Simulation summary

At the r2SCAN+rVV10 on r2SCAN geometries level, cleavage through a sheet of Pt on Mo sites in the (100) plane of Mo [Im-3m] (2.52 Pt per nm² or 1 per 4 primitive cells of the plane, neutral cell, cut between atomic planes 1.58 Å apart) (remark: the same calculation in r2SCAN missed its lab check; r2SCAN probably overstates the clean faces' magnetism) shows an E_seg per Pt atom (bulk → relaxed cleavage surface, negative values weaken cohesion) of -2.21 eV and a relative change in relaxed W_sep vs. the pure crystal of -11.9 %.